Relaxed structures from a DFT study of interstitial Si in SiC (F-43m); 3C polytype

They can include metastable forms, forms that only their symmetry keeps from distorting, and reference structures, such as a clean host or a free molecule. Many lattices were held, and may come from another functional. Learned potentials proposed many of the starting structures, and made any amorphous part.

A supercell with the defect (108 C and 109 Si atoms, charge +3, net moment 1 μB), relaxed in HSE06:
217
Lattice="0 13.0701 0 -13.0701 0 0 0 0 13.0701" pbc="T T T"
Si -8.716 0.001 -0.001
Si -4.353 0.001 -0.001
Si 0.001 0.001 -0.001
Si -10.896 2.174 -0.001
Si -6.536 2.169 -0.001
Si -2.176 2.174 -0.001
Si -4.349 4.351 0
Si 0.001 4.354 -0.001
Si -10.901 6.534 -0.001
Si -6.536 6.534 -0.001
Si -2.171 6.534 -0.001
Si -8.719 8.721 0
Si -4.35 8.72 -0.001
Si 0.001 8.717 -0.001
Si -10.896 10.895 -0.001
Si -6.536 10.899 -0.001
Si -2.176 10.894 -0.001
C -11.981 1.089 1.089
C -7.624 1.09 1.089
C -3.266 1.088 1.088
C -9.802 3.268 1.091
C -5.443 3.26 1.084
C -1.088 3.266 1.088
C -11.98 5.446 1.09
C -7.626 5.444 1.087
C -3.261 5.443 1.084
C -9.81 7.627 1.084
C -5.445 7.625 1.088
C -1.091 7.624 1.091
C -11.982 9.804 1.088
C -7.627 9.809 1.084
C -3.268 9.802 1.091
C -9.804 11.982 1.088
C -5.446 11.979 1.091
C -1.089 11.981 1.089
Si -6.54 4.337 2.15
Si -8.733 6.53 2.15
Si -4.335 6.537 2.15
Si -10.896 0.001 2.175
Si -6.536 0.001 2.171
Si -2.176 0.001 2.176
Si -8.72 2.169 2.172
Si -4.351 2.169 2.172
Si 0.001 2.174 2.176
Si -10.901 4.35 2.173
Si -2.173 4.353 2.173
Si 0.001 6.534 2.171
Si -10.901 8.719 2.172
Si -6.533 8.735 2.15
Si -2.174 8.722 2.174
Si -8.717 10.897 2.173
Si -4.348 10.896 2.174
Si 0.001 10.894 2.176
C -5.423 5.424 3.236
C -7.646 7.646 3.236
C -9.803 1.09 3.267
C -5.442 1.083 3.261
C -1.088 1.088 3.266
C -11.98 3.267 3.267
C -7.616 3.272 3.274
C -3.264 3.262 3.264
C -1.083 5.443 3.261
C -9.798 5.454 3.274
C -11.987 7.628 3.261
C -3.276 7.616 3.276
C -9.808 9.806 3.264
C -5.454 9.794 3.276
C -1.091 9.802 3.268
C -11.982 11.982 3.266
C -7.627 11.987 3.261
C -3.268 11.979 3.268
Si -6.548 6.522 4.142
Si -8.719 0 4.349
Si -4.35 0.001 4.35
Si -6.54 2.144 4.335
Si -10.899 2.171 4.347
Si -8.746 4.324 4.316
Si -4.338 4.341 4.338
Si 0 4.351 4.349
Si -10.926 6.53 4.335
Si -2.15 6.537 4.335
Si -8.729 8.732 4.338
Si -4.324 8.746 4.324
Si 0.001 8.72 4.35
Si -6.533 10.92 4.335
Si -2.174 10.896 4.348
Si 0.001 0.001 4.353
Si -2.172 2.169 4.352
Si -10.901 10.898 4.352
C -11.98 1.09 5.445
C -7.626 1.085 5.444
C -3.26 1.083 5.442
C -5.427 3.235 5.427
C -1.084 3.26 5.443
C -11.985 5.444 5.444
C -3.235 5.424 5.424
C -9.835 7.643 5.427
C -1.087 7.625 5.445
C -11.987 9.81 5.442
C -7.646 9.835 5.424
C -9.81 11.986 5.443
C -5.445 11.983 5.445
C -1.091 11.979 5.446
C -9.794 3.276 5.452
C -7.59 5.48 5.476
C -5.488 7.582 5.488
C -3.276 9.794 5.454
Si -10.902 0.001 6.536
Si -6.536 0.001 6.536
Si -2.17 0.001 6.536
Si -8.733 2.145 6.531
Si -4.335 2.144 6.54
Si -13.069 2.168 6.536
Si -6.537 4.15 6.536
Si -10.925 4.337 6.531
Si -2.149 4.337 6.54
Si -8.921 6.533 6.536
Si -6.54 6.531 6.539
Si -4.142 6.522 6.547
Si 0.001 6.534 6.536
Si -10.926 8.735 6.54
Si -2.15 8.735 6.533
Si -6.548 8.928 6.548
Si -8.733 10.921 6.54
Si -4.335 10.92 6.533
Si 0.001 10.9 6.536
C -9.81 1.084 7.627
C -5.444 1.085 7.626
C -1.089 1.09 7.624
C -7.644 3.235 7.644
C -11.986 3.26 7.627
C -3.274 3.272 7.616
C -9.835 5.426 7.644
C -1.087 5.444 7.626
C -5.476 5.481 7.589
C -11.985 7.626 7.626
C -7.59 7.594 7.589
C -3.235 7.647 7.646
C -9.798 9.796 7.616
C -5.423 9.835 7.646
C -1.083 9.81 7.627
C -11.98 11.981 7.624
C -7.626 11.983 7.626
C -3.26 11.987 7.627
Si -8.719 0.002 8.718
Si -4.349 0 8.719
Si 0.001 0.001 8.717
Si -6.531 2.145 8.732
Si -10.899 2.171 8.717
Si -2.172 2.169 8.72
Si -8.726 4.344 8.726
Si -4.316 4.324 8.745
Si -13.068 4.352 8.718
Si -10.925 6.539 8.732
Si -2.149 6.531 8.732
Si -4.338 8.732 8.729
Si 0 8.721 8.719
Si -8.746 8.754 8.746
Si -10.901 10.898 8.72
Si -6.54 10.921 8.733
Si -2.173 10.898 8.717
Si -6.537 6.533 8.92
C -11.981 1.089 9.804
C -7.627 1.084 9.809
C -3.267 1.09 9.803
C -9.804 3.266 9.804
C -5.452 3.276 9.794
C -1.091 3.268 9.802
C -11.986 5.443 9.809
C -7.644 5.426 9.834
C -3.274 5.454 9.798
C -9.794 7.618 9.794
C -5.427 7.644 9.834
C -1.084 7.627 9.81
C -11.98 9.803 9.803
C -7.616 9.796 9.798
C -3.264 9.806 9.807
C -9.802 11.979 9.802
C -5.443 11.986 9.81
C -1.088 11.982 9.804
Si -10.896 0.001 10.896
Si -6.536 0.001 10.901
Si -2.176 0.001 10.896
Si -8.717 2.171 10.899
Si -4.347 2.171 10.899
Si 0.001 2.174 10.896
Si -6.531 4.338 10.924
Si -2.173 4.35 10.901
Si -10.899 4.353 10.899
Si -8.732 6.539 10.924
Si -4.335 6.53 10.926
Si 0.001 6.534 10.901
Si -10.899 8.723 10.899
Si -6.54 8.735 10.926
Si -2.172 8.719 10.9
Si -8.72 10.898 10.901
Si -4.352 10.898 10.9
Si 0 10.895 10.896
C -9.804 1.089 11.981
C -5.445 1.091 11.979
C -1.089 1.089 11.981
C -11.981 3.266 11.981
C -7.627 3.261 11.986
C -3.267 3.267 11.98
C -9.809 5.443 11.986
C -5.444 5.444 11.985
C -1.09 5.446 11.98
C -11.98 7.625 11.979
C -7.626 7.626 11.985
C -3.261 7.628 11.987
C -9.803 9.803 11.98
C -5.442 9.809 11.987
C -1.088 9.804 11.982
C -11.981 11.981 11.981
C -7.624 11.981 11.98
C -3.266 11.982 11.982
Si -8.718 4.352 13.068
